Computed values

Pu2C3-type Y2C3 / DFT-PBE / theoretical band gap 0.00 eV; vs measured: band gap 0 eV (Pu2C3 type, a metal, no gap)
Co8 Ge3 Si1 [Imm2], pressure: 4 GPa / DFT-PBEsol / density of states within about 0.4 eV of the Fermi level 1.129 states/eV per atom
S4 Ta1 V1 [P-6m2] / PBE+D3(BJ) / density 5.614 g/cm³ / mean distance to the nearest neighbour 2.410 Å / lattice constant a 3.230 Å / lattice constant c 11.79 Å / mean distance from the V site to its 6 nearest neighbours 2.368 Å
Fe1 S1 Se1 Zn1 [Cm], (001) biaxial strain, ε = +1.6% / DFT-PBE / largest spin moment on one atom 3.151 μB / energy relative to the unstrained cell 3.587 meV/atom / mean in-plane stress, positive in tension 1.812 GPa